Calculated properties

Crystal, Symmetry, System, Theory, Remark, E_surf [J/m²], experiment
BeLi2Te2 (101) surface, I-42d, -, DFT (r2SCAN), perhaps lowered by a distortion, 0.37, -
AlC2Ta3 (10-14) surface, R3m, -, DFT (r2SCAN), -, 2.21, -
ThTeS, R3m, (11-20) surface, r2SCAN+rVV10, -, 0.87, -
ordered AgInTe0.5Se1.5 (11-1) surface, C2, -, r2SCAN+rVV10, -, 0.43, -
cubic gallium monophosphide (331) surface, -, -, r2SCAN+rVV10, may be polar, 1.38, "GaP (F-43m): surface energy = 1.5 J/m² (single crystal, (110) face, indentation bend fracture)"
CaMoO4, I41/amd, (310) surface, DFT (r2SCAN), -, 0.51, -
LaAg8Al4, I4/mmm, (001) surface, DFT (r2SCAN), -, 1.16, -
SrIn2O4, Cmcm, (131) surface, DFT (r2SCAN), -, 1.01, -
Cs2F6FeNa (311) surface, Fm-3m, -, DFT (r2SCAN), -, 0.42, -
ordered Cd0.75Zn0.25Se (110) surface, P-43m, -, DFT (r2SCAN), -, 0.37, -
CuGaTe4Zn2 (110) surface, I-42m, -, DFT (r2SCAN), -, 0.34, -
BaSb2Sc (110) surface, P21/c, -, r2SCAN+rVV10, -, 0.69, -
CaCo2O4, P2/m, "(110) surface, no spin", r2SCAN+rVV10, -, 1.87, -
LiAgSb, F-43m, (331) surface, DFT (r2SCAN), perhaps lowered by a distortion, 0.58, -
RuSi7 (12-32) surface, R-3, -, DFT (r2SCAN), -, 1.23, -
Al2As2Ge2Sr (01-12) surface, R-3m, -, r2SCAN+rVV10, -, 0.94, -
Na2Co2PtTe6, P-31m, "(0001) surface, no spin", DFT (r2SCAN), may be polar, 0.50, -
AlBNiO4 (112) surface, Pnma, -, r2SCAN+U, -, 1.59, -
AlAs4CuGeSi (001) surface, I-4, -, DFT (r2SCAN), may be polar, 0.93, -
antifluorite Mg2Sn, Fm-3m, (331) surface, r2SCAN+rVV10, -, 0.75, -
ClF8P (530) surface, C2/c, -, r2SCAN+rVV10, -, 0.15, -
BeB2CN4, I-4, (110) surface, DFT (r2SCAN), may be polar, 2.78, -
B2C4ClF27OSSi (12-1) surface, P1, -, r2SCAN+D4, -, 0.06, -
Ta10Ga5GeC2, Amm2, (011) surface, DFT (r2SCAN), -, 2.34, -
Mg2NPb (061) surface, Cmcm, -, DFT (r2SCAN), -, 0.64, -
Al3Ca (11-26) surface, R-3m, -, DFT (r2SCAN), -, 0.88, -
FeMn3Y2 (10-14) surface, R-3m, -, DFT (r2SCAN), -, 1.49, -
Cd3I2P (0001) surface, P-3m1, -, r2SCAN+rVV10, -, 0.10, -
BNi6Si2 (21-31) surface, P-62m, NSP calculation, DFT (PBEsol), -, 2.44, -
Pd4SSr5 (010) surface, Immm, -, DFT (r2SCAN), -, 0.38, -
BaHf(BO3)2, R-3, (0001) surface, DFT (r2SCAN), -, 0.66, -
β-divanadium pentoxide (001) surface, -, -, r2SCAN+rVV10, -, 0.20, -